DFT results

Sr2CaMgSn2 intermetallic (#115) / r²SCAN+rVV10 / electron density-of-states effective mass 1.37 m_0 / lightest principal electron mass 0.47 m_0 / m*e along the heaviest axis 0.75 m_0 / CB to CB+1 separation ΔE at the CBM k-point 0.39 eV / hole DOS mass 1.57 m_0 / hole effective mass in the lightest direction 0.28 m_0
Al3SiCN3 (#31) / r²SCAN+D4 / electron density-of-states effective mass 1.47 m_0 / smallest splitting between the lowest and next conduction bands near the conduction band minimum 0.00 eV / lightest principal electron mass 0.45 m_0 / m*e along the heaviest axis 0.58 m_0 / CB to CB+1 separation ΔE at the CBM k-point 1.43 eV / hole DOS mass 1.73 m_0
chromium chloride (CrCl2) (#58) / r²SCAN+rVV10 / electron density-of-states effective mass 15.62 m_0 / lightest principal electron mass 1.37 m_0 / CB to CB+1 separation ΔE at the CBM k-point 0.04 eV / hole DOS mass 12.93 m_0 / hole effective mass in the lightest direction 6.79 m_0 / hole effective mass in the heaviest direction 18.87 m_0
CuAlSi2As4 (#7) / r²SCAN / electron density-of-states effective mass 0.34 m_0 / lightest principal electron mass 0.23 m_0 / m*e along the heaviest axis 0.67 m_0 / CB to CB+1 separation ΔE at the CBM k-point 0.42 eV / hole DOS mass 0.39 m_0 / hole effective mass in the lightest direction 0.11 m_0
Tl2PbHfSe4 (C2/c) / r²SCAN+rVV10 / electron density-of-states effective mass 0.31 m_0 / lightest principal electron mass 0.23 m_0 / m*e along the heaviest axis 0.45 m_0 / CB to CB+1 separation ΔE at the CBM k-point 0.81 eV / hole DOS mass 0.34 m_0 / hole effective mass in the lightest direction 0.20 m_0
cesium zinc phosphide (CsZn4P3) (#123) / r²SCAN / electron density-of-states effective mass 0.60 m_0 / lightest principal electron mass 0.17 m_0 / m*e along the heaviest axis 28.06 m_0 / CB to CB+1 separation ΔE at the CBM k-point 1.17 eV / hole DOS mass 1.84 m_0 / hole effective mass in the lightest direction 0.46 m_0
KCuBeSiSe4 (#40) / r²SCAN+rVV10 / electron density-of-states effective mass 1.53 m_0 / lightest principal electron mass 0.55 m_0 / m*e along the heaviest axis 3.73 m_0 / CB to CB+1 separation ΔE at the CBM k-point 0.88 eV / hole DOS mass 1.99 m_0 / hole effective mass in the lightest direction 0.30 m_0
CaZn2AsP (P2/m) / r²SCAN / electron density-of-states effective mass 0.50 m_0 / lightest principal electron mass 0.22 m_0 / m*e along the heaviest axis 1.27 m_0 / CB to CB+1 separation ΔE at the CBM k-point 0.15 eV / hole DOS mass 0.55 m_0 / hole effective mass in the lightest direction 0.28 m_0
Ac2ThO4Te (#123) / r²SCAN / electron density-of-states effective mass 0.58 m_0 / lightest principal electron mass 0.53 m_0 / m*e along the heaviest axis 0.86 m_0 / CB to CB+1 separation ΔE at the CBM k-point 0.49 eV / hole DOS mass 6.96 m_0 / hole effective mass in the lightest direction 0.46 m_0
strontium cobalt oxide (SrCoO2) (#69) / r²SCAN / electron density-of-states effective mass 1.55 m_0 / lightest principal electron mass 0.65 m_0 / m*e along the heaviest axis 7.15 m_0 / CB to CB+1 separation ΔE at the CBM k-point 0.35 eV / hole DOS mass 5.26 m_0 / hole effective mass in the lightest direction 1.88 m_0
lithium calcium lead oxide (Li6CaPb2O6) (#148) / r²SCAN / electron density-of-states effective mass 4.59 m_0 / lightest principal electron mass 0.87 m_0 / m*e along the heaviest axis 2.88 m_0 / CB to CB+1 separation ΔE at the CBM k-point 1.46 eV / hole DOS mass 14.61 m_0 / hole effective mass in the lightest direction 4.43 m_0
Tl3(SeO3)F (#160) / r²SCAN+rVV10 / electron density-of-states effective mass 0.34 m_0 / lightest principal electron mass 0.31 m_0 / m*e along the heaviest axis 0.38 m_0 / CB to CB+1 separation ΔE at the CBM k-point 0.95 eV / hole DOS mass 4.77 m_0 / hole effective mass in the lightest direction 0.60 m_0
Cr4NbN5 (P-6m2) / r²SCAN / electron density-of-states effective mass 1.71 m_0 / lightest principal electron mass 0.56 m_0 / m*e along the heaviest axis 2.16 m_0 / CB to CB+1 separation ΔE at the CBM k-point 0.04 eV / hole DOS mass 0.64 m_0 / hole effective mass in the lightest direction 0.38 m_0
NaBaBi (P-62m) / r²SCAN+rVV10 / electron density-of-states effective mass 0.12 m_0 / lightest principal electron mass 0.12 m_0 / m*e along the heaviest axis 0.18 m_0 / CB to CB+1 separation ΔE at the CBM k-point 0.20 eV / hole DOS mass 0.42 m_0 / hole effective mass in the lightest direction 0.14 m_0
mercury manganese sulfide (HgMnS2) (#160) / r²SCAN+rVV10 / electron density-of-states effective mass 0.18 m_0 / lightest principal electron mass 0.16 m_0 / m*e along the heaviest axis 0.23 m_0 / CB to CB+1 separation ΔE at the CBM k-point 1.91 eV / hole DOS mass 1.60 m_0 / hole effective mass in the lightest direction 0.61 m_0
VSbO5 (#11) / r²SCAN+rVV10 / electron density-of-states effective mass 7.07 m_0 / lightest principal electron mass 2.97 m_0 / m*e along the heaviest axis 19.36 m_0 / CB to CB+1 separation ΔE at the CBM k-point 0.16 eV / hole DOS mass 10.31 m_0 / hole effective mass in the lightest direction 2.19 m_0
thallium rhenium oxide (Tl3ReO5) (#107) / r²SCAN / electron density-of-states effective mass 4.25 m_0 / lightest principal electron mass 1.27 m_0 / m*e along the heaviest axis 3.92 m_0 / CB to CB+1 separation ΔE at the CBM k-point 1.18 eV / hole DOS mass 2.31 m_0 / hole effective mass in the lightest direction 1.08 m_0
ZnGeSbP (#33) / r²SCAN+rVV10 / electron density-of-states effective mass 0.82 m_0 / lightest principal electron mass 0.22 m_0 / m*e along the heaviest axis 1.66 m_0 / CB to CB+1 separation ΔE at the CBM k-point 0.29 eV / hole DOS mass 0.68 m_0 / hole effective mass in the lightest direction 0.42 m_0
Cd3(BO3)2 (#167) / r²SCAN+rVV10 / electron density-of-states effective mass 0.34 m_0 / lightest principal electron mass 0.33 m_0 / m*e along the heaviest axis 0.40 m_0 / CB to CB+1 separation ΔE at the CBM k-point 3.02 eV / hole DOS mass 24.74 m_0 / hole effective mass in the lightest direction 4.35 m_0
zirconium osmium platinum antimonide (Zr2OsPtSb2) (#115) / r²SCAN+rVV10 / electron density-of-states effective mass 2.33 m_0 / lightest principal electron mass 0.74 m_0 / m*e along the heaviest axis 1.40 m_0 / CB to CB+1 separation ΔE at the CBM k-point 0.29 eV / hole DOS mass 0.84 m_0 / hole effective mass in the lightest direction 0.43 m_0
PbSb2S4 (#166) / r²SCAN+rVV10 / electron density-of-states effective mass 0.56 m_0 / lightest principal electron mass 0.18 m_0 / m*e along the heaviest axis 30.24 m_0 / CB to CB+1 separation ΔE at the CBM k-point 0.98 eV / hole DOS mass 1.04 m_0 / hole effective mass in the lightest direction 0.75 m_0
Cu3GaTe2I2 (#115) / r²SCAN+rVV10 / electron density-of-states effective mass 0.16 m_0 / lightest principal electron mass 0.16 m_0 / m*e along the heaviest axis 0.20 m_0 / CB to CB+1 separation ΔE at the CBM k-point 1.04 eV / hole DOS mass 1.31 m_0 / hole effective mass in the lightest direction 0.57 m_0
strontium tin sulfide (Sr3SnS4) (#160) / r²SCAN / electron density-of-states effective mass 0.89 m_0 / lightest principal electron mass 0.43 m_0 / m*e along the heaviest axis 0.49 m_0 / CB to CB+1 separation ΔE at the CBM k-point 0.09 eV / hole DOS mass 0.22 m_0 / hole effective mass in the lightest direction 0.20 m_0
NbNBr2 (#44) / r²SCAN+rVV10 / electron density-of-states effective mass 3.51 m_0 / lightest principal electron mass 0.43 m_0 / m*e along the heaviest axis 10.35 m_0 / CB to CB+1 separation ΔE at the CBM k-point 2.89 eV / hole DOS mass 2.34 m_0 / hole effective mass in the lightest direction 0.18 m_0
BiSBr (P3m1) / r²SCAN+D4 / electron density-of-states effective mass 0.76 m_0 / smallest splitting between the lowest and next conduction bands near the conduction band minimum 1.12 eV / lightest principal electron mass 0.39 m_0 / m*e along the heaviest axis 3.34 m_0 / CB to CB+1 separation ΔE at the CBM k-point 1.19 eV / hole DOS mass 6.05 m_0
yellow-phase CsSnI3 (#62) / r²SCAN+rVV10 / electron density-of-states effective mass 1.95 m_0 / lightest principal electron mass 0.24 m_0 / m*e along the heaviest axis 20.3 m_0 / CB to CB+1 separation ΔE at the CBM k-point 0.01 eV / hole DOS mass 1.73 m_0 / hole effective mass in the lightest direction 0.97 m_0
tetradymite-type Sb2Te2Se / r²SCAN+rVV10 / electron density-of-states effective mass 0.104 m_0 / lightest principal electron mass 0.116 m_0 / m*e along the heaviest axis 0.132 m_0 / CB to CB+1 separation ΔE at the CBM k-point 0.45 eV / hole DOS mass 0.11 m_0 / hole effective mass in the lightest direction 0.12 m_0
ordered Ba0.5Ca0.5Te (#166) / r²SCAN+rVV10 / electron density-of-states effective mass 0.96 m_0 / lightest principal electron mass 0.37 m_0 / m*e along the heaviest axis 0.38 m_0 / CB to CB+1 separation ΔE at the CBM k-point 2.53 eV / hole DOS mass 0.57 m_0 / hole effective mass in the lightest direction 0.45 m_0
Ge2TeI2 (#166) / r²SCAN / electron density-of-states effective mass 2.23 m_0 / lightest principal electron mass 0.44 m_0 / m*e along the heaviest axis 3.33 m_0 / CB to CB+1 separation ΔE at the CBM k-point 0.00 eV / hole DOS mass 0.41 m_0 / hole effective mass in the lightest direction 0.30 m_0
In3AlSe4 (R3m) / r²SCAN+rVV10 / electron density-of-states effective mass 0.15 m_0 / lightest principal electron mass 0.14 m_0 / m*e along the heaviest axis 0.17 m_0 / CB to CB+1 separation ΔE at the CBM k-point 0.32 eV / hole DOS mass 0.76 m_0 / hole effective mass in the lightest direction 0.14 m_0
Bi2OS2 (P4/nmm) / r²SCAN / electron density-of-states effective mass 1.50 m_0 / lightest principal electron mass 0.17 m_0 / m*e along the heaviest axis 24.61 m_0 / CB to CB+1 separation ΔE at the CBM k-point 0.16 eV / hole DOS mass 1.25 m_0 / hole effective mass in the lightest direction 0.16 m_0
SnP2S6 (#146) / r²SCAN+rVV10 / electron density-of-states effective mass 0.527 m_0 / lightest principal electron mass 0.428 m_0 / m*e along the heaviest axis 0.973 m_0 / minimum direct CB1–CB2 splitting near the CBM 2.34 eV / hole DOS mass 4.611 m_0 / hole effective mass in the lightest direction 0.786 m_0